DFT results

La8AuTa7O32 (space group P1), (001) surface by DFT-r2SCAN -> surface energy 1.07 J m⁻²
Hf₃InSe₆ (0001) surface (space group #162) by r2SCAN+rVV10 -> surface energy 0.15 J m⁻²
Ta₃TiLiN₅ (0 0 1) surface (space group #25) by DFT-r2SCAN -> surface energy 2.23 J m⁻²
Pt₇Te (2 1 1) surface (space group #225) by r2SCAN+rVV10 (remark: perhaps lowered by a distortion) -> surface energy 1.07 J m⁻²